Simulation summary

HSE06 gives ScO2 (scandium dioxide) in #12 a calculated band gap of 5.2 eV.
r2SCAN+rVV10 predicts that CaPbSn2O6 in Fm-3m (remark: doubtful: it includes the strain energy of another functional's geometry) has an energy relative to the P4/mmm structure of 4.22 meV/atom.